First-principles data

PBEsol ΔSCF on r²SCAN+rVV10 geometries predicts that a surface Mo atom (bonded to 10 Mo, and to C of the adsorbate; level with the adsorbate-free surface's top heavy atom) beside intact adsorbed CO on clean Mo(110) (coverage 0.89 per nm²) has a Mo 3d5/2 core-level binding energy (CLBE, Fermi-level reference, aligned to one measured peak) of 227.75 eV and a ΔBE(Mo 3d5/2) vs. the substrate peak of -0.14 eV.